First-principles data

- Ga3Al3PAs5 [P1, #1], neutral native Al interstitial (Al_i), 24-atom simulation cell, with respect to the elemental phases: LDA (remark: doubtful: it includes the strain energy of another functional's geometry) defect formation enthalpy ΔHf 2.2 eV
- BaAgBiS3 [P2_1/m, #11]: PET-OMAD-S+D3(BJ) (machine-learned potential) shear modulus (VRH average) 27.69 GPa, Hill Young's modulus EH 70.43 GPa, Poisson's ratio (Hill) 0.272, longitudinal wave velocity of the polycrystalline aggregate 3.740 km s⁻¹, speed of sound (shear waves, polycrystal) 2.094 km s⁻¹, Debye temperature derived from elastic moduli 240.2 K
- FeCo6NiPd [Cm, #8]: MACE-MPA-0 (machine-learned potential) shear modulus (VRH average) 87.70 GPa, Hill Young's modulus EH 226.0 GPa, max. Γ phonon freq. (computed cell) 259.2 cm-1, E_mix (ref. FeCo6Pd2 and FeCo6Ni2, both C2/m) 6.838 meV per atom, Poisson's ratio (Hill) 0.289, longitudinal wave velocity of the polycrystalline aggregate 5.702 km s⁻¹
- Fe5Si3 [P6_3/mcm, #193], Mo substituting for Si (MoSi), substitution level 1/12: MACE-MPA-0 (machine-learned potential) energy of substitution 2.6 eV
- HfMoCN [P31m, #157], W substituting for Mo (WMo) (3-fold site), substitution level 1/9: vdW-DF-cx (remark: doubtful: it includes the strain energy of another functional's geometry) energy of substitution 0.1 eV
- Rh2Ni2AsP [P4mm, #99], Ir substituting for Rh (IrRh) (next to 1 P), substitution level 1/8: SCAN (remark: doubtful: it includes the strain energy of another functional's geometry) energy of substitution 1.0 eV
- LuScGe2 [Pm, #6]: PBEsol average volume per atom 20 Å^3/atom
- Mg3Y3Au2Cu [P-62m], (10-10) surface, 13.0 Å film: WC work function φ 2.6 eV
- Sr2OsH6 [Fm-3m], Na substituting for Sr, 1 in 8: r²SCAN cell parameter a 7.608 angstrom, avg. dopant–NN distance (12 neighbors) 2.726 angstrom, relative variation of the volume per atom -0.338 %
- La4PAs3 [Cmmm, #65]: HSE06 (remark: doubtful: it includes the strain energy of another functional's geometry) heat of formation -1.8 eV per atom
- Au9CuAg2 [Cmmm]: PET-OMat-S (machine-learned potential) shear modulus (VRH average) 14.67 GPa, Hill Young's modulus EH 42.33 GPa, max. Γ phonon freq. (computed cell) 155.8 cm-1, E_mix (ref. Au3Cu and Au3Ag, both P4/mmm) 15.22 meV per atom, Poisson's ratio (Hill) 0.443, longitudinal wave velocity of the polycrystalline aggregate 2.966 km s⁻¹
- Mg5In [Amm2, #38]: revTPSS density of states within about 0.4 eV of the Fermi energy 0.400 states/eV per atom